First-principles data

Q: What does r2SCAN+rVV10 give for In₂S₅ in No. 9?
A: The formation enthalpy is -0.48 eV atom⁻¹.

Q: What does r2SCAN+U give for Mo₂Sr₃O₇ in No. 71?
A: The formation enthalpy is -2.70 eV atom⁻¹.

Q: What does r2SCAN+rVV10 give for Sr5Sn2As6 in Pbam?
A: The formation enthalpy is -1.10 eV atom⁻¹.

Q: What does r2SCAN+U give for Sm2Mo2O7 in I41/a?
A: The formation enthalpy is -2.93 eV atom⁻¹.